| formula | case | theory | remark | result |
|---|---|---|---|---|
| amorphous mixed oxide of indium, gallium and zinc in the atomic proportions 2:1:2 | In atom (bonded to 5 O; to 4 O without the defect; 2.52 Å from the defect) at interstitial H (charge -1; as a hydroxyl; nearest metals Zn at 2.4 Å, In at 2.5 Å, Zn at 2.7 Å, In at 2.9 Å and In at 3.0 Å) | r2SCAN meta-GGA | such values missed their lab check, which had only other elements; a learned potential made the glass; it may ionize in a larger cell; metals trap two of the electrons, and in HSE06 such forms are almost never as stable as charge +1 | ¹¹⁵In quadrupole coupling C_Q (eQV_zz/h) -145 MHz; quadrupolar asymmetry parameter ηQ 0.68 |
| amorphous In2O3 | In atom (bonded to 6 O at 2.05 to 2.43 Å), pristine, quenched model 7 | r2SCAN meta-GGA | such values missed their lab check, which had only other elements; a learned potential made the glass | ¹¹⁵In quadrupole coupling C_Q (eQV_zz/h) -315 MHz; quadrupolar asymmetry parameter ηQ 0.57 |
| indium gallium oxide (amorphous, 1 In per 5 Ga) | In atom (bonded to 6 O at 2.07 to 2.42 Å), pristine, quenched model 6 | r2SCAN meta-GGA | such values missed their lab check, which had only other elements; a learned potential made the glass | ¹¹⁵In quadrupole coupling C_Q (eQV_zz/h) 273 MHz; quadrupolar asymmetry parameter ηQ 0.85 |
| indium gallium oxide (amorphous, 1 In per 2 Ga) | In atom (neighbours O at 2.10, 2.19, 2.20, 2.26 and 2.30 Å; H at 1.80 Å; nearest metal Ga at 3.03 Å; 1.8 Å from the defect) at an O vacancy with one H 2.3 Å away (charge -1; as H on metal; the missing O was bonded to 1 In and 3 Ga; the metals nearest to the vacant site are Ga at 1.6 Å, Ga at 1.7 Å, Ga at 2.3 Å, In at 2.7 Å and Ga at 3.3 Å) | LAK on r2SCAN geometries | such values missed their lab check, which had only other elements; a learned potential made the glass; metals trap two of the electrons, and in HSE06 such forms are almost never as stable as charge +1 | ¹¹⁵In quadrupole coupling C_Q (eQV_zz/h) -250 MHz; quadrupolar asymmetry parameter ηQ 0.76 |
| amorphous In-Ga-Zn oxide (In:Ga:Zn = 10:1:1) | In atom (bonded to 5 O; 3.57 Å from the defect) at interstitial H (charge -1; as a hydroxyl; nearest metals In at 2.6 Å, In at 2.6 Å, In at 2.7 Å, In at 2.8 Å and In at 3.1 Å) | r2SCAN meta-GGA | such values missed their lab check, which had only other elements; a learned potential made the glass; it may ionize in a larger cell; metals trap two of the electrons, and in HSE06 such forms are almost never as stable as charge +1 | ¹¹⁵In quadrupole coupling C_Q (eQV_zz/h) 202 MHz; quadrupolar asymmetry parameter ηQ 0.84 |
| indium gallium oxide (amorphous, 2 In per 1 Ga) | In atom (bonded to 5 O; to 4 O without the defect; 3.74 Å from the defect) at an O vacancy (charge 0; the missing O was bonded to 4 In; nearest metals In at 1.7 Å, In at 1.9 Å, In at 2.3 Å, In at 2.4 Å and Ga at 3.5 Å) | HSE06 on r2SCAN geometries | such values missed their lab check, which had only other elements; a learned potential made the glass; it may ionize in a larger cell | ¹¹⁵In quadrupole coupling C_Q (eQV_zz/h) 174 MHz |
| amorphous mixed oxide of indium, gallium and zinc in the atomic proportions 4:1:1 | In atom (with a share of the trapped electrons; neighbours O at 2.10, 2.16, 2.21 and 2.27 Å; nearest metal Ga at 2.73 Å; 1.8 Å from the defect) at an O vacancy (charge 0; the missing O was bonded to 2 In and 1 Ga; nearest metals Ga at 1.6 Å, In at 1.8 Å, In at 2.5 Å, In at 3.3 Å and In at 3.5 Å) | r2SCAN meta-GGA | such values missed their lab check, which had only other elements; a learned potential made the glass | ¹¹⁵In quadrupole coupling C_Q (eQV_zz/h) 157 MHz; quadrupolar asymmetry parameter ηQ 0.73 |
| amorphous mixed oxide of indium, gallium and zinc in the atomic proportions 1:4:1 | In atom (neighbours O at 2.01, 2.05, 2.09, 2.18 and 2.37 Å; nearest metal Ga at 3.20 Å; 2.63 Å from the defect) at interstitial H (charge +1; as a hydroxyl; nearest metals Ga at 2.4 Å, Zn at 2.5 Å, In at 2.6 Å, In at 2.8 Å and Zn at 3.4 Å) | r2SCAN meta-GGA | such values missed their lab check, which had only other elements; a learned potential made the glass; the sign means little, as η is near 1 | ¹¹⁵In quadrupole coupling C_Q (eQV_zz/h) -200 MHz; quadrupolar asymmetry parameter ηQ 0.96 |